Computed values

reaction Ru(C6H6)(chd)(g) + 24 H2O(g) → Ru(s) + 12 CO2(g) + 31 H2(g), chd: 1,3-cyclohexadiene
functional: CCSD(T) with measured sublimation enthalpies
reaction enthalpy at 298 K: 9.33 eV

gas-phase reaction FeF → Fe + F
functional: CCSD(T)//PBE0-D3(BJ)
remark: a ground state's spin is unsure
bond dissociation enthalpy at 298 K: 448.7 kJ/mol

gas-phase reaction Zn(C2H5)F → ZnF + C2H5
functional: PBE0-D3(BJ)
remark: not checked against measurements
reaction enthalpy at 298 K: 281.0 kJ/mol
reaction entropy at 298 K and 1 bar: 168 J/(mol K)

gas-phase reaction MoO2Cl2(SMe2) → MoO2Cl2 + Me2S
functional: r2SCAN-D4//PBE0-D3(BJ)
remark: this method missed its lab check
bond dissociation enthalpy at 298 K: 58.0 kJ/mol

OH-terminated α-cristobalite SiO₂(101) bearing 4.9 single Si–OH groups per square nanometer, C atom (in a molecule with no bond to the surface; bonded to 3 H and Si; one of 3 alike) of intact adsorbed SiMe3(OMe), areal coverage of 0.61 per square nanometer
functional: HSE06 ΔSCF on r2SCAN+rVV10 geometries
remark: its lab check passed, but had no case like this
core-level C 1s binding energy (from the vacuum level of the adsorbate-free surface, calibrated to one measured line): 289.79 eV

hafnon (HfSiO₄), P dopant on a Hf site (P_Hf)
functional: HSE06 hybrid DFT
remark: this method missed its lab check
highest stable charge: 1 e
lowest stable charge: -3 e

c-Si, Hf at an interstitial site (Hfᵢ), charge +1, spin 3/2, about Td symmetry, nucleus: Si with 4 Si at 2.32 to 2.35 Å, 4.84 Å from the atom with the most spin, mean of 4 alike
functional: HSE06 hybrid DFT
remark: the isotropic part lacks core polarization
isotropic ²⁹Si hyperfine coupling a: -8.55 MHz
axial ²⁹Si hyperfine coupling b (A∥ = a + 2b): -0.28 MHz

zinc-blende BP (space group F-43m), O at an interstitial site (Oᵢ), electrically neutral
functional: HSE06 (partly with r2SCAN force constants) + T-matrix
remark: not checked against measurements; from a small supercell, whose images affect the defect strongly
resonant phonon-scattering frequency: 3.8 THz

gas-phase reaction TiCl4 + C6H5OH → Ti(OC6H5)Cl3 + HCl, second reactant: a molecular model of a phenolic hydroxyl; surface modeled: an oxidised carbon mask, or a resist
functional: ωB97X-D3(BJ)
Ti-Cl distance (reacting bond in the first reactant): 2.16 Å
Ti-Cl Mayer bond order (reacting bond in the first reactant): 1.20
Hirshfeld charge on the Ti in the first reactant: 0.42 e
H-O distance (reacting bond in the second reactant): 0.96 Å
H-O Mayer bond order (reacting bond in the second reactant): 0.96

H-terminated Si₀.₅Ge₀.₅(100)-(2×1) with one H per dimer atom, etch step (*Ge)2(*SiH)GeH + F(g) → (*Ge)2(*SiH)Ge• + HF(g) (F• taking H), 1.22 nm² supercell
functional: HSE06-D3(BJ)//r2SCAN+rVV10
remark: its k-points omit Γ, so the gap may be too wide; one random arrangement of the alloy
calculated gap of the thin slab with its surface states (before the step): 2.07 eV
highest occupied level of the slab (before the step, relative to vacuum): -5.25 eV
lowest unoccupied level of the slab (before the step, relative to vacuum): -3.18 eV
calculated gap of the thin slab with its surface states (after the step, with any gaseous product gone): 1.23 eV
highest occupied level of the slab (after the step, with any gaseous product gone, relative to vacuum): -5.14 eV
lowest unoccupied level of the slab (after the step, with any gaseous product gone, relative to vacuum): -3.91 eV

SiO₂ layer on the (111) surface of silicon, Si atom (bonded to 3 O at 1.62 to 1.64 Å and 1 Si at 2.38 Å; 1.4 Å from the defect's centre; 3.7 Å into the amorphous SiO2 from the interface) at an O vacancy (charge 0; 5.1 Å into the amorphous SiO2 from the interface) in a stack
functional: HSE06 ΔSCF
remark: atoms' shifts narrowly missed their lab check; one small model of the interface; the frozen core made Si's shifts 12% too large in test molecules; includes this model's interface dipole
core-level Si 2p binding-energy shift (relative to the mean line inside the Si without the defect): 3.08 eV

ordered In₀.₇₅Al₀.₂₅As (space group P-43m), P dopant on an Al site (P_Al), alloy with an ordered atomic arrangement
functional: HSE06 hybrid DFT
remark: a charge may not be stable
zero phonon line (hole capture at charge +1): 0.71 eV
relaxation energy (hole capture at charge +1): 0.22 eV
mean phonon energy (hole capture at charge +1): 22 meV
lower bound on the Huang Rhys factor (hole capture at charge +1): 10.1
classical barrier to nonradiative capture (hole capture at charge +1): 0.26 eV
emission peak if radiative (hole capture at charge +1): 0.48 eV